First-principles data

Compound, Symmetry, Functional, Bulk modulus [GPa]
InZrN2, Fd-3m, MACE-MPA-0 (machine-learned potential), 120
AlNaSe₂, "P3̄m1, trigonal", PBEsol, 51
CoNi3Se4, P-43m, MACE-MPA-0 (machine-learned potential), 39
AuPd₂Ta, "R3̄m, rhombohedral", r2SCAN, 173
Al₂Mo₄NbPt, "Pm, monoclinic", PET-OMAD-S (machine-learned potential), 211
Au₂CoIrSc₄, "R3̄m, rhombohedral", MACE-MPA-0 (machine-learned potential), 112
GeHgLi₂S₃Se, "Cm, monoclinic", PET-OMAD-S (machine-learned potential), 40
F₆GaSb, "R3̄, rhombohedral", SevenNet-l3i5 (machine-learned potential), 17
BaNiO₈Se₂, "R3̄, rhombohedral", SevenNet-0 (machine-learned potential), 47
AlPdSr₂, "R3m, rhombohedral", PET-OMat-S (machine-learned potential), 37
SnY₂, "P4/nmm, tetragonal", HSE06, 61
TlSnSbBr6, P312, PET-OMAD-S (machine-learned potential), 15